initially unpassivated ZrN(100) with fluorine adsorbed to an areal density of 7.2 atoms/nm² (surface unit cell of 0.84 nm²) was studied in r2SCAN+rVV10 (remark: from a provisional projection), where its ICOHP(F-Zr), mean for added F bonded to 1 Zr equals -7.11 eV and its mean F-Zr bond order (ICOBI) for added F bonded to 1 Zr equals 0.91.